{"compound": "YScN2", "system": "(110) thin film, film thickness ~10 Å, {100}-oriented with respect to the parent cubic axes", "method": "HSE06", "computed band gap [eV]": 1.14}
{"compound": "zinc-blende GaN", "space_group": "F-43m", "method": "PBE0", "computed band gap [eV]": 3.52, "lab value": "band gap 3.3 eV (zincblende, 0 K, direct)"}